Calculated properties

When a tetragonal copper magnesium tin sulfide(0 0 1) slab (#121) is calculated with r²SCAN+rVV10, the ionization potential is 5.2 eV.
We ran r²SCAN+rVV10 on orthorhombic La$_2$Te$_5$ (#63) and found that its shear modulus is 26 GPa and its Young's modulus is 65 GPa.
We ran r²SCAN+rVV10 on monoclinic Pb$_{23}$Sn$_8$NbTe$_{32}$ (#8) and found that its density is 7.68 g/cm³, its energy above competing phases is 31 meV/atom, its cohesive energy is 3.32 eV/atom and its states at Fermi level is 0.00 per eV per atom.
We ran r2SCAN meta-GGA on an orthorhombic CaAu$_2$Si(3 0 1) slab (#62) and found that its work function is 3.6 eV.